{"formula": "TaC", "sg": "Fm-3m", "case": "Cl trapped at a vacancy of C, Cl next to 6 Ta and 12 C, including the vacancy's formation, Cl taken from HCl with release of H2, removed C referred to the pure element", "xc": "r2SCAN+rVV10 on rescaled r2SCAN geometries", "remark": "not checked against measurements", "E_sol (no ZPE) [eV]": 3.97, "dissolution energy with r2SCAN zero-point correction [eV]": 3.98}
{"formula": "hydrogenated amorphous silicon, with 10% H (modelled as H12Si108)", "case": "one H2O molecule, at one cell's lowest site, centred 2.81 Å from the nearest atom of the undisturbed glass, closest contact H to Si 2.52 Å", "xc": "rev-vdW-DF2 on r2SCAN+rVV10 geometries", "remark": "not checked against measurements; a learned potential made the glass; for the intact gas, which may also react with the glass", "solution energy (relative to the free gas, negative if bound) [eV]": -0.18}
{"formula": "Ru interstitial in a-La₂O₃", "case": "charge +1, Fermi level at mid-gap, mean over cells' lowest sites", "xc": "HSE06 on r2SCAN geometries", "remark": "not checked against measurements; a learned potential made the glass; the glass settled further in some cells; this method may prefer other sites", "solution energy relative to a free ruthenium atom [eV]": -4.12}
{"formula": "Si₃₂C₁₆O₄₈H₃₂ model of organosilicate glass (SiCOH) in which one bridge in four is CH₂", "case": "one Xe atom, at one cell's lowest site, centred 3.41 Å from the nearest atom of the undisturbed glass, closest contact Xe to H 3.42 Å", "xc": "r2SCAN on r2SCAN+rVV10 geometries", "remark": "not checked against measurements; the glass is a bond-switching model", "solution energy (relative to the free gas, negative if bound) [eV]": -0.12}
{"formula": "tungsten monocarbide", "sg": "P6̄m2", "case": "manganese atom occupying a tungsten lattice site, rich limits set by the pure elements or spontaneous vacancies, ignoring other compounds", "xc": "PBEsol on r2SCAN geometries", "remark": "not checked against measurements", "Mn impurity formation energy in the W-rich limit, referenced to bulk Mn [eV]": 1.09, "Mn impurity formation energy in the C-rich limit, referenced to bulk Mn [eV]": 0.60}
{"formula": "phosphorus-doped oxide (PSG) with 1 P per 8 Si (Si₃₂P₄O₇₄ cell)", "case": "one triplet O2 molecule, at one cell's lowest site, centred 2.73 Å from the nearest atom of the undisturbed glass, closest contact O to O 2.78 Å", "xc": "PBE0-D3(BJ) on r2SCAN+rVV10 geometries", "remark": "not checked against measurements; the glass is a bond-switching model; the search can miss sites where the gas takes an electron or reacts", "solution energy (relative to the free gas, negative if bound) [eV]": -0.14}
{"formula": "Ta2N", "sg": "P-31m", "case": "interstitial F, most stable site, F next to 4 Ta and 3 N, F taken from F2 gas", "xc": "PBEsol on rescaled r2SCAN geometries", "remark": "not checked against measurements", "E_sol (no ZPE) [eV]": -0.07, "dissolution energy with r2SCAN zero-point correction [eV]": -0.01}
{"formula": "Na interstitial in a-SrTiO₃", "case": "charge +1, Fermi level at mid-gap, mean over cells' lowest sites", "xc": "PBEsol on r2SCAN geometries", "remark": "not checked against measurements; a learned potential made the glass", "solution energy relative to bulk Na [eV]": -1.60, "solution energy relative to a free sodium atom [eV]": -2.75}
{"formula": "Cs interstitial in a-Si₃N₄", "case": "charge +1, Fermi level at mid-gap, mean over cells' lowest sites", "xc": "DD-PBE0 on r2SCAN geometries", "remark": "not checked against measurements; a learned potential made the glass; the guest binds to a flaw of the glass in some cells; the glass settled further in some cells", "solution energy relative to a free cesium atom [eV]": 0.47}
{"formula": "an extra Ru atom in amorphous SiOₓ with x = 1.5", "case": "charge +1, Fermi level at mid-gap, mean over cells' lowest sites", "xc": "PBEsol on r2SCAN geometries", "remark": "not checked against measurements; the glass is a bond-switching model", "solution energy relative to bulk Ru [eV]": 2.62, "solution energy relative to a free ruthenium atom [eV]": -5.15}
{"formula": "iridium(IV) oxide", "sg": "P4₂/mnm", "case": "aluminum atom occupying an iridium lattice site, rich limits set by the pure elements or spontaneous vacancies, ignoring other compounds", "xc": "optB86b-vdW on r2SCAN geometries", "remark": "not checked against measurements", "Al impurity formation energy in the Ir-rich limit, referenced to bulk Al [eV]": -5.67, "Al impurity formation energy in the O-rich limit, referenced to bulk Al [eV]": -8.50}
{"formula": "an extra Rb atom in hydrogenated amorphous silicon carbonitride (SiCN:H) with 39% H", "case": "charge +1, Fermi level at mid-gap, mean over cells' lowest sites", "xc": "PBEsol on r2SCAN geometries", "remark": "not checked against measurements; the glass is a bond-switching model; the glass settled further in some cells", "solution energy relative to bulk Rb [eV]": -0.63, "solution energy relative to a free rubidium atom [eV]": -1.46}
{"formula": "an extra Rh atom in amorphous Ir45Ta55", "case": "relaxed from the largest voids, mean over sites", "xc": "r2SCAN meta-GGA", "remark": "not checked against measurements; a learned potential made the glass", "solution energy relative to bulk Rh [eV]": -0.45, "solution energy at the transition state of the lowest-barrier hop (bulk Rh reference) [eV]": 1.02}
{"formula": "ruthenium monosilicide", "sg": "Pm3̄m", "case": "C at a vacancy trap on the Si sublattice, C next to 1 Si and 4 Ru, including the vacancy's formation, C taken from diamond, removed Si referred to the pure element", "xc": "PBEsol on rescaled r2SCAN geometries", "remark": "not checked against measurements", "E_sol (no ZPE) [eV]": 3.36}
{"formula": "hydrogenated amorphous silicon carbonitride (SiCN:H) with 39% H (modelled as Si36N22C28H54)", "case": "one Ar atom, at one cell's lowest site, centred 2.74 Å from the nearest atom of the undisturbed glass, closest contact Ar to H 2.75 Å", "xc": "r2SCAN on r2SCAN+rVV10 geometries", "remark": "not checked against measurements; the glass is a bond-switching model", "solution energy (relative to the free gas, negative if bound) [eV]": -0.04}
{"formula": "amorphous SiOCN with 11% H and one added Mo atom", "case": "charge +1, Fermi level at mid-gap, mean over cells' lowest sites", "xc": "DD-PBE0 on r2SCAN geometries", "remark": "not checked against measurements; the glass is a bond-switching model", "solution energy relative to a free molybdenum atom [eV]": -1.72}
{"formula": "WN", "sg": "Pm-3m", "case": "interstitial F, most stable site, F takes a site of N and pushes that atom out, F next to 4 W and 1 N, host N displaced off the lattice sites, F taken from F2 gas", "xc": "PBEsol on rescaled r2SCAN geometries", "remark": "not checked against measurements; the lowest interstitial has a host atom off its site, which may take a high barrier to reach; in the undisturbed crystal it would dissolve less, bind to vacancies much more strongly and perhaps move faster", "E_sol (no ZPE) [eV]": -0.72, "dissolution energy with r2SCAN zero-point correction [eV]": -0.69}
{"formula": "ruthenia", "sg": "P4₂/mnm", "case": "hydrogen interstitial, most stable site, H next to 1 O, H taken from H2 gas", "xc": "RPBE on rescaled r2SCAN geometries", "remark": "not checked against measurements; run without spin, though r2SCAN would give the crystal moments", "E_sol (no ZPE) [eV]": -0.04, "dissolution energy with r2SCAN zero-point correction [eV]": 0.15}
{"formula": "wolfram", "sg": "Im3̄m", "case": "sulfur interstitial, most stable site, S next to 6 W, S taken from H2S with release of H2", "xc": "PBEsol on rescaled r2SCAN geometries", "remark": "not checked against measurements", "E_sol (no ZPE) [eV]": 5.83, "dissolution energy with r2SCAN zero-point correction [eV]": 5.78}
{"formula": "scandium trialuminide", "sg": "Pm3̄m", "case": "gallium atom occupying a scandium lattice site", "xc": "r2SCAN meta-GGA", "remark": "not checked against measurements", "dissolution energy of Ga with elemental bulk Ga and Sc as reference states [eV]": 2.97}
{"formula": "Cu interstitial in a-Hf₂Si₂O₅N₂", "case": "charge 0, mean over cells' lowest sites", "xc": "r2SCAN+rVV10 on r2SCAN geometries", "remark": "not checked against measurements; a learned potential made the glass; charge or spin leaves the guest in some cells", "solution energy relative to bulk Cu [eV]": 1.86, "solution energy relative to a free copper atom [eV]": -2.27}
{"formula": "tantalum(III) nitride", "sg": "P6̄m2", "case": "fluorine interstitial, most stable site, F next to 3 Ta and 6 N, F taken from HF with release of H2", "xc": "PBEsol on rescaled r2SCAN geometries", "remark": "not checked against measurements", "E_sol (no ZPE) [eV]": 4.07, "dissolution energy with r2SCAN zero-point correction [eV]": 4.07}
{"formula": "trimolybdenum silicide", "sg": "Pm3̄n", "case": "O at a vacancy trap on the Mo sublattice, O next to 1 Si and 2 Mo, including the vacancy's formation, O taken from H2O with release of H2, removed Mo referred to the pure element", "xc": "r2SCAN meta-GGA", "remark": "not checked against measurements", "E_sol (no ZPE) [eV]": 3.19, "zero-point-corrected energy of solution ΔE_sol [eV]": 2.96}
{"formula": "amorphous SiOCN with 11 at.% H (Si₄₀O₄₀N₁₈C₁₀H₁₄ model)", "case": "one HF molecule, at one cell's lowest site, centred 1.83 Å from the nearest atom of the undisturbed glass, closest contact H to N 1.45 Å", "xc": "rev-vdW-DF2 on r2SCAN+rVV10 geometries", "remark": "not checked against measurements; the glass is a bond-switching model; for the intact gas, which may also react with the glass", "solution energy (relative to the free gas, negative if bound) [eV]": -0.75}
{"formula": "RuAl", "sg": "Pm-3m", "case": "Zn on Al's site, rich limits set by the pure elements or spontaneous vacancies, ignoring other compounds", "xc": "RPBE on r2SCAN geometries", "remark": "not checked against measurements", "Zn impurity formation energy in the Ru-rich limit, referenced to bulk Zn [eV]": 0.39, "Zn impurity formation energy in the Al-rich limit, referenced to bulk Zn [eV]": 1.66}
{"formula": "iridium monosilicide", "sg": "Pnma", "case": "H at a vacancy trap on the Ir sublattice, H next to 1 Ir and 1 Si, including the vacancy's formation, H taken from H2 gas, removed Ir referred to the pure element", "xc": "r2SCAN meta-GGA", "remark": "not checked against measurements", "E_sol (no ZPE) [eV]": 1.75, "zero-point-corrected energy of solution ΔE_sol [eV]": 1.81}
{"formula": "amorphous SiO₂ (low density)", "case": "one Ne atom, at one cell's lowest site, centred 3.08 Å from the nearest atom of the undisturbed glass, closest contact Ne to O 3.08 Å", "xc": "r2SCAN on r2SCAN+rVV10 geometries", "remark": "not checked against measurements; the glass is a bond-switching model", "solution energy (relative to the free gas, negative if bound) [eV]": -0.06}
{"formula": "Tl interstitial in a-InGaZnO₄", "case": "charge +3, Fermi level at mid-gap, mean over cells' lowest sites", "xc": "DD-PBE0 on r2SCAN geometries", "remark": "not checked against measurements; a learned potential made the glass", "solution energy relative to a free thallium atom [eV]": -2.94}
{"formula": "Pd interstitial in a-Ti₄₂C₁₇N₄₁", "case": "relaxed from the largest voids, mean over sites", "xc": "PBEsol on r2SCAN geometries", "remark": "not checked against measurements; a learned potential made the glass; the glass settled further at some sites", "solution energy relative to bulk Pd [eV]": 0.14}
{"formula": "non-crystalline Si₄O₅N₂", "case": "one triplet O2 molecule, at one cell's lowest site, centred 2.77 Å from the nearest atom of the undisturbed glass, closest contact O to O 2.81 Å", "xc": "PBE0-D3(BJ) on r2SCAN+rVV10 geometries", "remark": "not checked against measurements; a learned potential made the glass; the search can miss sites where the gas takes an electron or reacts", "solution energy (relative to the free gas, negative if bound) [eV]": -0.08}
{"formula": "single In impurity atom in a bond-switched amorphous SiO₂ network at ordinary density", "case": "charge +3, Fermi level at mid-gap, mean over cells' lowest sites", "xc": "r2SCAN+rVV10 on r2SCAN geometries", "remark": "not checked against measurements; the glass is a bond-switching model", "solution energy relative to bulk In [eV]": 6.89, "solution energy relative to a free indium atom [eV]": 4.24}
{"formula": "Cu interstitial in a-SnO₂", "case": "charge +2, Fermi level at mid-gap, mean over cells' lowest sites", "xc": "r2SCAN meta-GGA", "remark": "not checked against measurements; a learned potential made the glass", "solution energy relative to bulk Cu [eV]": -1.91, "solution energy relative to a free copper atom [eV]": -5.80}